Cs2RbI3Br6 (C2/m) by vdW-DF-cx (remark: doubtful: it includes the strain energy of another functional's geometry) -> mixing energy relative to CsIBr<sub>2</sub> and RbIBr<sub>2</sub> in the R-3m structure 0.217 meV/atom